Calculated properties

OsGe2 (C2/m), r2SCAN structure, axes b < c < a by r2SCAN + Boltzmann transport with a constant relaxation time (remark: this method missed its lab check on Hall coefficients for a constant mean free path; its Fermi surface is small, so slight doping could change this greatly; it has a gap, or nearly one, in some functional, so may be no metal; a component's sign depends on the scattering that is assumed; so anisotropic that a polycrystal's value can lie far from the mean) -> direction-averaged ordinary low-field Hall coefficient R_H at 295 K (negative for electrons) -5.96 ×10⁻¹⁰ m³/C
surface reaction CH2CH(CH)O* + O* ⟶ CH2CH(C)O* + OH* on the Mo(111) slab by r2SCAN+rVV10//rev-vdW-DF2 (remark: the same calculation in rev-vdW-DF2 missed its lab check) -> E_a relative to separately adsorbed reactants 1.17 eV
pair of neutral C and Ni atoms in vacuum, lowest state found, impact parameter b = 0, vs. E_cm by scalar-relativistic ωB97M-V (remark: not checked against measurements) -> classical turning point at 1000 eV 0.3421 Å, classical turning point at 3000 eV 0.2119 Å
Fe⁻ formation from gaseous Fe(C6H6) by electron attachment with loss of neutral C6H6 by ωB97M-V//ωB97X-D3(BJ) (remark: not checked against measurements; unsure, as CCSD(T) disagrees; spin-contaminated) -> 0 K thermochemical limit for the reaction 0.18 eV